Crystal, Symmetry, Method, Result
Ba8In2Ge, #12, r²SCAN, magnitude of the Ge quadrupole coupling constant 22.1 MHz; highest Ge NQR frequency 3.66 MHz
RbTl2Zn2F7, #139, r²SCAN, average QTAIM atomic volume of Rb 21.4 Å^3; average QTAIM atomic volume of Tl 27.9 Å^3; average QTAIM atomic volume of Zn 8.4 Å^3; average QTAIM atomic volume of F 13.2 Å^3
La3TcO7, #63, r²SCAN, formation energy per atom -3.11 eV per atom
Ti3Rh3Ge2Si, #189, r²SCAN, compression modulus 196 GPa